Compound  Case  Method  Remark  Result
thermal ALD of CoSi2 on Co/Si-terminated CoSi2(110) from CoH(PF3)4, then Si2Cl6, then H2  doses: 10 Pa for 2 s then 100 Pa for 10 s then 100 Pa for 10 s, with 5 s purges  a mean-field microkinetic model on r²SCAN+rVV10//rev-vdW-DF2 (worse than guessing on published processes)  this model missed its lab check; growth from the precursor alone may be false; some by-products' volatility is assumed; no growth of CoSi2; that may be false, as this functional puts deposition too far uphill; not yet steady  net Co atom uptake per ALD cycle at 300 °C 0.00 atoms/nm²; net Si atom uptake per ALD cycle at 300 °C 0.0083 atoms/nm²
plasma-free ALD of Co on Co(0001) from (C5H5)Co(CO)2 with sequential O<sub>2</sub> and CH<sub>3</sub>OH pulses  doses: 10 Pa for 2 s then 100 Pa for 10 s then 100 Pa for 10 s, with 5 s purges  a mean-field microkinetic model on RPBE//rev-vdW-DF2 (worse than guessing on published processes)  this model missed its lab check; the model has no sink for the precursor's carbon, so any that stays limits growth; saturation is unsure, as dense layers rebuild the surface; no growth of Co, with solid Co3O4 favoured; that may be false, as this functional puts deposition too far uphill  net Co atom uptake per ALD cycle at 100 °C 0.00 atoms/nm²; net Co atom uptake per ALD cycle at 200 °C 0.00 atoms/nm²; net Co atom uptake per ALD cycle at 300 °C 0.00 atoms/nm²